Computed values

adsorbed CH₂CH₂CO on Ir(100) by r2SCAN+rVV10//rev-vdW-DF2 (remark: the same calculation in rev-vdW-DF2 missed its lab check) → formation energy referenced to gas-phase CH₄, H₂O and H₂ 2.24 eV